Calculated properties

## N₂H₄* + Cl* → NH₂NH* + HCl* on Mo(110) predosed to 8.9 Cl per nm², supercell area of 1.12 nm²
optB88-vdW//rev-vdW-DF2 results
remark: the same calculation in rev-vdW-DF2 missed its lab check on clean surfaces' barriers; the barrier may be too high, as the path starts above the reactants' lowest state; the layer rearranges into a higher form than its reference, and a lower one may exist; it binds differently on the clean surface; the clean surface's value is doubtful
change in apparent activation energy relative to the clean surface, both measured from the gas phase: 1.54 eV

## dissociation of adsorbed CH₃OH into adsorbed CH₃O and H on Ru(0001) at an EtCp precoverage of 1.3 nm⁻², supercell area of 1.59 nm²
rev-vdW-DF2 results
remark: this method missed its lab check on clean surfaces' barriers; the clean surface's cell may differ in width
change in apparent activation energy relative to the clean surface, both measured from the gas phase: -0.09 eV